Calculated properties

HgP2 [Pna2_1] by PET-OMAD-S (machine-learned potential) (remark: without LO-TO splitting) => highest optical phonon frequency at Γ 455 cm^-1
YZrAs [P4/nmm] by HSE06 (remark: without LO-TO splitting) => highest optical phonon frequency at Γ 278 cm^-1
Al2Te3 [I4_1md] by r2SCAN => enthalpy of formation -0.55 eV per atom [experiment: Al2Te3 (phase not stated): formation enthalpy -78 kcal/mol, or -0.676 eV/atom (298 K, combustion microbomb calorimetry)]
MgCu2SiS2TeSe [P1] by r2SCAN+D3(BJ) (remark: doubtful) => hole effective mass (harmonic mean over directions) 0.612 m₀
W7Ge [Pm-3] by MACE-MPA-0 (machine-learned potential) => cell volume per atom 15.8 Å3/atom
TaTi3Ge2 [I4mm] by vdW-DF3-opt2 => cell volume per atom 16.0 Å3/atom
Cu2Ge4SbAs5 [Cm] by PET-OMat-S (machine-learned potential) => bulk elastic modulus 57 GPa
SnV2O6 [C2/c] by PBEsol => cell volume per atom 11.2 Å3/atom
Y4RuCu3 [P4/mmm] by WC => density of states within about 0.2 eV of the Fermi energy 0.674 states/eV per atom
YRuIrSi2 [I-4m2] by LDA (VWN) => density of states within about 0.2 eV of the Fermi energy 0.319 states/eV per atom
Ti2TaGe [Fm-3m] by r2SCAN => density of states within about 0.2 eV of the Fermi energy 0.681 states/eV per atom, Fermi-surface average of vF 3.667 10⁵ m/s, intraband plasma frequency ωp (isotropic average) 4.050 eV, direction-averaged resistivity scaling figure of merit (ρ0λ) 11.47 10⁻¹⁶ Ω m²
LiRh2Ga [Fm-3m], using the LiRh2Al cell parameters by GAM => density of states within about 0.2 eV of the Fermi energy 0.767 states/eV per atom, Fermi-surface average of vF 4.883 10⁵ m/s